Simulation summary

| Crystal | Space group | System | Method | Remark | Result |
|---|---|---|---|---|---|
| cubic CoRu7 | Fm-3m | +1.6% biaxial strain in the (001) plane, other dimensions held | HSE12 | - | DOS within ~0.2 eV of EF 0.755 states/eV per atom; strain energy 16.12 meV/atom; mean in-plane stress σ∥ (positive = tensile) 11.97 GPa |
| tetragonal GaAl2CuMn2 | I4/mmm | - | GGA-PBEsol | - | magnetization M 0.76 μB per atom |
| rhombohedral Ga4SbBi3 | R3m | - | r²SCAN | - | DOS within ~0.2 eV of EF 0.047 states/eV per atom |
| orthorhombic PdGe4 | Ccce | - | PBEsol+DMFT | - | theoretical VBM–CBM gap 0.00 eV |
| trigonal SnSi5 | P-3m1 | - | r²SCAN | - | density 3.253 g/cm^3; ⟨dNN⟩ 2.400 angstrom; unit-cell edge length a 3.931 angstrom; unit-cell parameter c 19.77 angstrom; mean bond length between the Sn site and its 4 nearest neighbours 2.671 angstrom |
| tetragonal NiCo3Ta2Si4 | P-4m2 | - | r²SCAN | - | magnetization M 0.09 μB per atom |
| In6Te2Se3S | P3m1 | - | HSE06+D3(BJ) | - | volume 29.4 Å³ per atom |
| InMn2Rh3 | P4/mmm | -0.8% uniaxial strain along [001] | BLYP | - | magnetization M 1.38 μB per atom |
| monoclinic Cu3Au2Ca2 | C2/m | -2.4% uniaxial strain along [001] | r²SCAN | - | unit-cell edge length a 10.04 angstrom; lattice parameter b 4.451 angstrom; unit-cell parameter c 6.262 angstrom; density 8.429 g/cm^3; ⟨dNN⟩ 2.657 angstrom; minimum distance from Cu to its nearest neighbors 2.466 angstrom |
| cubic PtIr3Rh4Mn4Si4 | P-43m | - | MACE-MPA-0 (machine-learned potential) | - | E_f -0.50 eV per atom |
| AlAsSiS | P3m1 | -1% biaxial strain in the (0001) plane | HSE06+D3 | - | theoretical VBM–CBM gap 1.95 eV |
| trigonal Zn3SSe2 | P3m1 | - | AM05 | doubtful: it includes the strain energy of another functional's geometry | E_f -0.59 eV per atom |
| K2NiF4-type Ca2SiO4 | - | at 16 GPa | GLLB-SC | - | hole eff. mass (directional harmonic avg.) 1.246 mₑ |
| orthorhombic Al8P5Sb3 | Amm2 | - | mBJ | doubtful | electron effective mass m* 0.39 mₑ |
| C5H8Se3 | C2/c | on the lattice of C5H8Te3 | HSE06+D3 | - | electron effective mass m* 2.39 mₑ |
| monoclinic PtCuSc3 | P2/m | - | GGA-PBEsol | - | DOS within ~0.2 eV of EF 0.921 states/eV per atom |